Computed values

We ran optB86b-vdW on r2SCAN geometries on an Al-for-Zr substitution in ZrN (zirconium(III) nitride) (Fm-3m) (chemical potentials bounded by the elemental phases or spontaneous vacancy formation, competing compounds not considered) (remark: not checked against measurements) and found that its solution energy (Zr-rich, Al from bulk Al) is 2.03 eV and its solution energy (N-rich, Al from bulk Al) is -0.79 eV.
When a freestanding (011)-oriented antipolar Pbca ZrO2 thin film with a thickness of 5 cation layers (orientation given in the axes of a 10.1 × 5.3 × 5.1 Å cell, both faces clean) is calculated with r2SCAN+rVV10 (remark: not checked against measurements), the surface energy (mean of both faces) is 1.9 J/m², the energy relative to the bulk monoclinic (P21/c) phase is 911.0 meV per cation, the energy of the crystal that it was cut from relative to the bulk monoclinic (P21/c) phase is 21.0 meV per cation and the magnitude of the difference between its faces' vacuum levels is 0.01 eV.
We ran HSE06 on r2SCAN+rVV10 geometries on wurtzite GaN with Be on 16.7% of the cation sites and Sn on 16.7% of the cation sites (stress-free, one quasi-random Ga32Be8Sn8N48 cell, uniform polarization reversal through the layered hexagonal structure) (remark: not checked against measurements) and found that its switching barrier is 395.1 meV per formula unit.
We ran HISS on an unsaturated bond on a C atom bonded to three Si atoms, close to the interface of SiO2 on 4H-SiC(11-20) (0.9 Å into the 4H-SiC from interface 2, Fermi level at the VBM of 4H-SiC, against H2 molecules) (remark: one site in one model; not checked against measurements) and found that its formation energy from the H-passivated site (charge +1) is 2.11 eV, its formation energy from the H-passivated site (charge 0) is 2.07 eV and its formation energy from the H-passivated site (charge -1) is 4.47 eV.
We ran harmonic transition-state theory on RPBE//rev-vdW-DF2 on the reaction Ti(N(CH3)2)Cl2* → Ti(N(CH3)2)Cl* + Cl* on Si-terminated C54-TiSi2(111) and found that its log10 of the forward rate constant in s⁻¹ (200 °C) is 8.2, its log10 of the forward rate constant in s⁻¹ (300 °C) is 8.9, its log10 of the forward rate constant in s⁻¹ (400 °C) is 9.4 and its log10 of the backward rate constant in s⁻¹ (300 °C, per site at unit coverages) is 11.1.
We ran optB86b-vdW on an antiparallel bilayer of HfS2 on ZrS2 midway between AbC AcB and AbC BaC stacking (sites lettered from the bottom, anions in capitals, strained to a common lattice) (remark: not checked against measurements; sensitive to the choice of valence shells) and found that its energy relative to AbC AcB stacking is 12.86 meV per unit cell and its interlayer spacing between the facing atomic planes is 3.093 Å.
When the Ta(NH)I3*-to-Ta(HI)NI2* step on an ε-TaN(10-11) slab terminated by N atoms is calculated with harmonic transition-state theory on r2SCAN+rVV10//rev-vdW-DF2 (remark: the same calculation in rev-vdW-DF2 missed its lab check on barriers; only an estimate, as no saddle converged; a reactant or product has no intact minimum), the log10 of the backward rate constant in s⁻¹ (300 °C) is 12.0.
When the Cl–Cl complex (Cl_{O}–Cl_{O}) in alpha-aluminum(III) oxide (charge 0, atom: O with 3 Al at 1.78 to 1.91 Å, 2.2 Å from the defect) is calculated with r2SCAN (remark: leaves out electrons in basins with no nucleus), the Bader charge of O (ground state) is -1.63 e and the change in the Bader charge of O (from the perfect crystal) is 0.04 e.